Computed values

Formula & Symmetry & Theory & m$_h$* along a [m_0] & Effective hole mass along the ab-plane normal [m_0] & b-axis hole mass m$_h$,b [m_0] \\
\hline
PdH2Br6 & C2/c & r2SCAN+rVV10 & 1.4 & 5.3 & 9.1 \\